First-principles data

With r2SCAN+SOC, we obtain for BaSrPtZn [R3m] a near-Fermi-level density of states (DOS, window half-width ≈ 0.4 eV) of 0.705 states/eV per atom.
Calculations on the Hg(Al) defect (site 1 of 2) in Nb12MoAl3 [Pmmm] (1/6 substitution) with optB86b-vdW yield a near-Fermi-level density of states (DOS, window half-width ≈ 0.4 eV) of 0.988 states/eV per atom.